Simulation summary

Ni₂AuZn intermetallic [Pmmn], (100) facet, thickness t = 8.5 Å / DFT (LDA) (remark: doubtful: the cells may differ in a second way, such as a distortion that only some of them made, so their differences needn't come from the stated change) / work function: 5.03 eV
Pb₃SSe₂ [P1̄], As_{Se} (site 1 of 2), 1 in every 8 substituted / r2SCAN+rVV10+SOC (remark: doubtful) / substitution energy: 1.42 eV
Si₆CGe₅ [C222], Ga_{Si} (next to 1 C), 1 in every 12 substituted / DFT (r2SCAN) / substitution energy: 0.10 eV
HfZrS₂Se₂ [P3m1], Te_{Se} (site 4 of 4), 1 in every 16 substituted / HSE06+D3(BJ) / calculated widest gap near the Fermi level: 0.872 eV / calculated gap between filled and empty levels: 0.872 eV
K2NiF4-type Ba₂ZrO₄, Hf_{Ba}, 1 in every 10 substituted / DFT (r2SCAN) (remark: doubtful) / substitution energy: 3.33 eV
scrutinyite (plumbic oxide), Y_{Pb}, 1 in every 8 substituted / PBE0 / calculated widest gap near the Fermi level: 0.517 eV / calculated gap between filled and empty levels: 0.517 eV / net spin moment of the cell: 1 μB / largest spin moment on one atom: 0.374 μB; vs observed: undoped PbO2 (β, P42/mnm): optical gap 1.7 eV
silver copper indium telluride AgCuIn₂Te₄ [I4̄2m] / DFT-PBEsol / volume: 31.2 Å³ per atom
orthorhombic perovskite NaCoF₃(100) surface, thickness t = 11.2 Å / HISS (remark: not the ground state) / largest spin moment on one atom: 2.746 μB
Sr₄Mg₅La intermetallic [P4/mmm], (101) facet, thickness t = 12.0 Å / PET-OMat-S (machine-learned potential) / surface energy: 0.55 J/m²
UPAs [P4/nmm], (100) surface, 5.7 Å film / MACE-MPA-0 (machine-learned potential) / surface energy: 1.49 J/m²
CoAsP [P21/c] / DFT-PBEsol (remark: doubtful) / electron effective mass: 0.48 electron masses
CsCl-type ruthenium monoaluminide / OFR2 / density of states within about 0.4 eV of the Fermi level: 0.761 states/eV per atom
PtCu2 [P-3m1], (11-20) surface, 8.0 Å film / DFT (r2SCAN) / surface energy: 1.96 J/m²
WTe₂ (tungsten(IV) telluride) [Pnma] / OFR2 (remark: doubtful: it includes the strain energy of another functional's geometry) / formation energy: -0.13 eV per atom; vs observed: WTe2 (Pmn21): formation enthalpy -38 kJ/mol (single crystal, 298.15 K, fluorine combustion calorimetry)
Zr₅In intermetallic [Cmmm], (010) facet, thickness t = 6.8 Å / HISS / calculated band gap: 0.00 eV
hafnium zirconium sulfide HfZr₂S₆ [P3̄m1] / hybrid DFT (HSE06) (remark: doubtful: the cells may differ in a second way, such as a distortion that only some of them made, so their differences needn't come from the stated change) / calculated band gap: 0.65 eV